Simulation summary

cubic Pb$_2$TiSnO$_6$ (Fm-3m), +2% uniaxial strain parallel to [110]
functional: PET-MAD-S 1.6 (machine-learned potential)
energy relative to the unstrained cell: 2.209 meV/atom
uniaxial stress, positive in tension: 2.929 GPa

rhombohedral Ge$_5$Si$_9$ (R3m), under biaxial strain of -1.5% in the (0001) plane
functional: PBEsol
energy relative to the unstrained cell: 6.398 meV/atom
mean in-plane stress, positive in tension: -3.250 GPa

monoclinic Ga$_3$Al$_5$N$_3$As$_5$ (Cm), under biaxial strain of +1.5% in the (100) plane
functional: PET-OMat-S (machine-learned potential)
energy relative to the unstrained cell: 3.603 meV/atom
mean in-plane stress, positive in tension: 1.972 GPa

trigonal CrTiNbN$_3$ (P-3m1), +2.4% uniaxial strain parallel to [0001]
functional: PET-OMat-S (machine-learned potential)
energy relative to the unstrained cell: 3.192 meV/atom
uniaxial stress, positive in tension: 4.468 GPa

1T-hafnium diselenide, -1.5% uniaxial strain parallel to [11-20]
functional: PET-OMat-S+D3(BJ) (machine-learned potential)
energy relative to the unstrained cell: 1.883 meV/atom
uniaxial stress, positive in tension: -1.673 GPa

monoclinic Si$_5$GeN$_8$ (Cc), under biaxial strain of -1% in the (001) plane
functional: r2SCAN
energy relative to the unstrained cell: 3.575 meV/atom
mean in-plane stress, positive in tension: -4.974 GPa

tetragonal MoGaAs (I4mm), under biaxial strain of +1.6% in the (110) plane
functional: PET-OMAD-S (machine-learned potential)
energy relative to the unstrained cell: 8.604 meV/atom
mean in-plane stress, positive in tension: 5.568 GPa

trigonal Cu$_2$CdSnO$_4$ (P-3m1), under biaxial strain of +1% in the (10-10) plane
functional: MACE-MPA-0 (machine-learned potential)
energy relative to the unstrained cell: 1.739 meV/atom
mean in-plane stress, positive in tension: 1.839 GPa

orthorhombic silicon dioxide (SiO$_2$) (Pna2$_1$), under biaxial strain of -3% in the (001) plane
functional: PET-MAD-S 1.6 (machine-learned potential)
energy relative to the unstrained cell: 4.965 meV/atom
mean in-plane stress, positive in tension: -1.754 GPa

monoclinic In$_2$Al$_3$P$_2$As$_3$ (Cm), +0.8% uniaxial strain parallel to [001]
functional: PET-OMAD-S (machine-learned potential)
energy relative to the unstrained cell: 0.470 meV/atom
uniaxial stress, positive in tension: 0.821 GPa

trigonal CdHgZnTe$_3$ (P3m1), +1.6% uniaxial strain parallel to [11-20]
functional: PET-OMAD-S (machine-learned potential)
energy relative to the unstrained cell: 1.046 meV/atom
uniaxial stress, positive in tension: 0.653 GPa

ScCu4In3O8 (C2/m), -0.8% biaxial strain in the (001) plane
functional: PBE
energy relative to the unstrained cell: 1.429 meV/atom
mean in-plane stress, positive in tension: -1.766 GPa

CuPt-ordered Ga$_2$PAs, [11-20] axis strained by +2%, remaining dimensions unchanged
functional: PBE
energy relative to the unstrained cell: 3.394 meV/atom
uniaxial stress, positive in tension: 2.567 GPa

germanium monoselenide (GeSe), 2D slab, +1% equibiaxial in-plane strain
functional: PBEsol
energy relative to the unstrained cell: 1.361 meV/atom
mean in-plane stress, positive in tension: 0.673 N/m

triclinic Cs$_4$H$_4$Se$_3$SO$_{16}$ (P1), +6.75% [100]/[010] shear strain
functional: PBEsol
energy relative to the unstrained cell: 1.127 meV/atom
shear stress: 0.319 GPa

monoclinic Na$_2$Be$_2$O$_3$ (P2$_1$/c), +1.12% [001]/[010] shear strain
functional: PBEsol
energy relative to the unstrained cell: 0.307 meV/atom
shear stress: 0.953 GPa

InS, sheet, -1.5% uniaxial strain in its plane, at right angles to a shortest lattice vector
functional: MACE-MPA-0 (machine-learned potential)
energy relative to the unstrained cell: 1.410 meV/atom
uniaxial stress, positive in tension: -0.886 N/m

orthorhombic tungsten difluoride dioxide (WO$_2$F$_2$) (Pmc2$_1$), +2% biaxial strain in (100), no Poisson relaxation
functional: rev-vdW-DF2
energy relative to the unstrained cell: 6.514 meV/atom
mean in-plane stress, positive in tension: 2.850 GPa

monoclinic Nb$_6$AsP$_5$ (Cm), +1% uniaxial strain parallel to [001]
functional: PBE
energy relative to the unstrained cell: 1.076 meV/atom
uniaxial stress, positive in tension: 2.223 GPa

Si4Ge3Sn (Pm), +2% biaxial strain in the (001) plane, other dimensions held
functional: GFN1-xTB (tight binding)
energy relative to the unstrained cell: 10.01 meV/atom
mean in-plane stress, positive in tension: 3.162 GPa

PbGe2Te3 (P-3m1), +1% biaxial strain in the (0001) plane, other dimensions held
functional: PBEsol
energy relative to the unstrained cell: 1.992 meV/atom
mean in-plane stress, positive in tension: 1.128 GPa

TaNbAsP (Imm2), +6.75% shear strain between [001] and [010]
functional: rev-vdW-DF2
energy relative to the unstrained cell: 25.32 meV/atom
shear stress: 7.316 GPa

trigonal InAl$_2$As$_3$ (P3m1), +2.4% uniaxial strain parallel to [0001]
functional: GFN1-xTB (tight binding)
energy relative to the unstrained cell: 2.677 meV/atom
uniaxial stress, positive in tension: 1.577 GPa

rhombohedral Pb$_6$PAs$_3$ (R-3m), under biaxial strain of +1.5% in the (0001) plane
functional: PBEsol
energy relative to the unstrained cell: 1.578 meV/atom
mean in-plane stress, positive in tension: 0.592 GPa

Na6SbBi (P-6m2), +0.5% uniaxial strain along [1-100]
functional: r2SCAN
energy relative to the unstrained cell: 0.088 meV/atom
uniaxial stress, positive in tension: 0.189 GPa

tetragonal Cd$_2$ZnSe$_3$ (I-4m2), -3% biaxial strain in (001), no Poisson relaxation
functional: MACE-MPA-0+D3(BJ) (machine-learned potential)
energy relative to the unstrained cell: 16.54 meV/atom
mean in-plane stress, positive in tension: -3.561 GPa

orthorhombic Sr$_4$Fe$_4$O$_{11}$ (Cmmm), -3% uniaxial strain parallel to [001]
functional: MACE-MPA-0 (machine-learned potential)
energy relative to the unstrained cell: 8.317 meV/atom
uniaxial stress, positive in tension: -6.952 GPa

body-centered tetragonal indium, under biaxial strain of +1.2% in the (001) plane
functional: PBE
remark: doubtful
energy relative to the unstrained cell: 0.822 meV/atom

monoclinic Mo$_4$S$_3$Se$_5$ (Pm), -1% uniaxial strain parallel to [100]
functional: PET-OMAD-S+D3(BJ) (machine-learned potential)
energy relative to the unstrained cell: 1.051 meV/atom
uniaxial stress, positive in tension: -1.899 GPa

TaMo2N3 (P-6m2), +2% uniaxial strain along [0001]
functional: PBEsol
remark: doubtful
energy relative to the unstrained cell: 8.793 meV/atom

orthorhombic HfTiGe$_2$ (Pmma), +3% biaxial strain in (001), no Poisson relaxation
functional: PET-OMAD-S (machine-learned potential)
energy relative to the unstrained cell: 29.74 meV/atom
mean in-plane stress, positive in tension: 8.591 GPa

trigonal aluminium selenide (Al$_2$Se$_3$) (P-3m1), +2.4% uniaxial strain parallel to [1-100]
functional: PET-OMat-S+D3(BJ) (machine-learned potential)
energy relative to the unstrained cell: 4.349 meV/atom
uniaxial stress, positive in tension: 2.767 GPa